When a neutral Sn-on-Mg antisite (next to 12 Mg) in Mg14YSn (space group P-6m2) (32-atom cell) is calculated with rMS-RPBEl, the average DOS within approximately ±0.4 eV of the Fermi level is 0.503 states/eV per atom.

We ran r²SCAN on RuCoSi<sub>2</sub> (space group P2<sub>1</sub>) and found that its net spin moment is 0.25 μ_B/atom.